{"formula": "gas-phase ion-pair formation e⁻ + B(NMe2) → B⁺ + NMe2⁻ + e⁻", "xc": "B2GP-PLYP-D3(BJ)//ωB97X-D3(BJ)", "remark": "not checked against measurements", "thermochemical threshold energy at 0 K [eV]": 13.14}
{"formula": "gas-phase dissociative ionization e⁻ + EtOH → CH2CH2OH + H⁺ + 2 e⁻", "case": "parent molecule: ethanol", "xc": "PBE0-D3(BJ)//ωB97X-D3(BJ)", "thermochemical threshold energy at 0 K [eV]": 17.80}
{"formula": "gas-phase dissociative electron attachment e⁻ + Mo(NtBu)2Cl → Mo(NtBu)2⁻ + Cl", "xc": "ωB97M-V//ωB97X-D3(BJ)", "remark": "not checked against measurements", "thermochemical threshold energy at 0 K [eV]": 3.36}
{"formula": "reaction SiBr4(g) + e⁻ → SiBr3⁺(g) + Br⁻(g) + e⁻", "xc": "r2SCAN-D4//ωB97X-D3(BJ)", "remark": "not checked against measurements", "thermochemical threshold energy at 0 K [eV]": 8.03}
{"formula": "gas-phase dissociative ionization e⁻ + AlEt2Cl → AlEt2 + Cl⁺ + 2 e⁻", "xc": "B2GP-PLYP-D3(BJ)//ωB97X-D3(BJ)", "remark": "not checked against measurements", "thermochemical threshold energy at 0 K [eV]": 18.11}
{"formula": "reaction IrFCl(g) + e⁻ → IrCl⁺(g) + F⁻(g) + e⁻", "xc": "ωB97M-V//ωB97X-D3(BJ)", "remark": "not checked against measurements", "thermochemical threshold energy at 0 K [eV]": 10.31}
{"formula": "gas-phase dissociative electron attachment e⁻ + SeCl(OiPr) → SeCl + OiPr⁻", "xc": "ωB97M-V//ωB97X-D3(BJ)", "remark": "not checked against measurements", "thermochemical threshold energy at 0 K [eV]": 0.63}
{"formula": "gas-phase dissociative electron attachment e⁻ + Hf(iPr)(OMe)3 → Hf(OMe)3⁻ + iPr", "xc": "r2SCAN-D4//ωB97X-D3(BJ)", "remark": "not checked against measurements", "thermochemical threshold energy at 0 K [eV]": 2.46}